PBE predicts that the CdAs (001) surface (Pbca, no. 61) (12.3 Å film) has a valence band maximum below the vacuum level of 4.5 eV.
r2SCAN+D3(BJ) gives the In3P2As (11-20) surface (P3m1, no. 156) (4.3 Å film) a valence band maximum below the vacuum level of 5.5 eV.
r2SCAN+D3(BJ) gives a sheet of Sb2Se2Te (R3m) (1 layer) (remark: doubtful) a valence band maximum below the vacuum level of 5.6 eV.
LDA gives the Hg3SeTe2 (11-20) surface (P3m1, no. 156) (9.0 Å film) a valence band maximum below the vacuum level of 5.2 eV.
MS2 gives the (110) surface of boron nitride (BN) (F-43m, no. 216) (6.4 Å film) a valence band maximum below the vacuum level of 6.7 eV.
PW91 gives the In2BAs3 (100) surface (Imm2, no. 44) (5.9 Å film) a valence band maximum below the vacuum level of 4.8 eV.
In experiments on CdSe (phase not stated), the ionisation energy is 6.62 eV (single crystal, (110) face, 1x1 surface). PBEsol gives the (110) surface of zinc-blende CdSe (F-43m) (11.0 Å film) a valence band maximum below the vacuum level of 5.6 eV.
LDA gives a (110)-oriented film of disilicon dinitride oxide (Si2N2O) (about 9 Å thick) a valence band maximum below the vacuum level of 7.2 eV.